{"formula": "Cs4PdPtC4", "sg": "No. 164", "case": "substitutional silver on the palladium site, substitution level 1/4", "xc": "DFT (PBE)", "remark": "doubtful", "total spin magnetic moment of the cell [Bohr magnetons]": 0.498, "maximum site-projected spin moment [Bohr magnetons]": 0.021}
{"formula": "PbSi4C5", "sg": "No. 160", "case": "substitutional boron on the carbon site (site 3 of 5), substitution level 1/15", "xc": "DFT-LDA", "remark": "doubtful", "total spin magnetic moment of the cell [Bohr magnetons]": 0.117, "maximum site-projected spin moment [Bohr magnetons]": 0.029}
{"formula": "InGaSSe", "case": "substitutional lead on the indium site in a sheet, substitution level 1/9", "xc": "PBE+D3", "remark": "doubtful: the moment doesn't fit the electron count, so bands are partly filled on this k-mesh", "total spin magnetic moment of the cell [Bohr magnetons]": 0.504, "maximum site-projected spin moment [Bohr magnetons]": 0.160}
{"formula": "scheelite SrWO4", "sg": "I41/a", "case": "N substituting for O, 6.25% N", "xc": "LAK", "total spin magnetic moment of the cell [Bohr magnetons]": 1, "maximum site-projected spin moment [Bohr magnetons]": 0.549}
{"formula": "GeSi5N8", "sg": "Pm", "case": "O substituting for N (site 5 of 8), 1 in 16", "xc": "PBEsol+D3", "remark": "doubtful", "total spin magnetic moment of the cell [Bohr magnetons]": 0.327, "maximum site-projected spin moment [Bohr magnetons]": 0.032}
{"formula": "ordered Al1.5Ga0.5O3", "sg": "No. 8", "case": "neutral vacancy on the aluminum sublattice (site 2 of 3), calculated in a cell of 30 atoms", "xc": "DFT (r2SCAN)", "total spin magnetic moment of the cell [Bohr magnetons]": 3, "maximum site-projected spin moment [Bohr magnetons]": 0.737}
{"formula": "CoV2O4", "sg": "No. 227", "case": "neutral lithium interstitial defect, calculated in a cell of 28 atoms", "xc": "DFT (r2SCAN)", "remark": "doubtful: the result may have an error that comes from the set-up or the analysis", "total spin magnetic moment of the cell [Bohr magnetons]": 27.76}
{"formula": "Li2TaNbO6", "sg": "No. 146", "case": "neutral vacancy on the lithium sublattice (site 2 of 2), calculated in a cell of 40 atoms", "xc": "DFT (PBEsol)", "total spin magnetic moment of the cell [Bohr magnetons]": 1, "maximum site-projected spin moment [Bohr magnetons]": 0.082}
{"formula": "WMo3Se6Te2", "sg": "P3m1", "case": "Br substituting for Te (site 1 of 2), 1 in 6", "xc": "DFT (PBEsol)", "remark": "doubtful", "total spin magnetic moment of the cell [Bohr magnetons]": 0.116, "maximum site-projected spin moment [Bohr magnetons]": 0.026}
{"formula": "GeSiN2O", "sg": "Cm", "case": "S substituting for N (next to 1 Ge and 2 Si), 8.33% S", "xc": "DFT (PBEsol)", "total spin magnetic moment of the cell [Bohr magnetons]": 0.926, "maximum site-projected spin moment [Bohr magnetons]": 0.086}
{"formula": "CePd2Si2", "sg": "No. 139", "case": "substitutional gallium on the silicon site, -1.6% (001) epitaxial strain, dopant fraction 1/10", "xc": "DFT (PBEsol)", "remark": "doubtful", "total spin magnetic moment of the cell [Bohr magnetons]": 1.166}
{"formula": "Cs4AgAu3O4", "sg": "No. 42", "case": "substitutional cobalt on the gold site (site 1 of 2), substitution level 1/9", "xc": "DFT (r2SCAN)", "total spin magnetic moment of the cell [Bohr magnetons]": 2, "maximum site-projected spin moment [Bohr magnetons]": 1.719}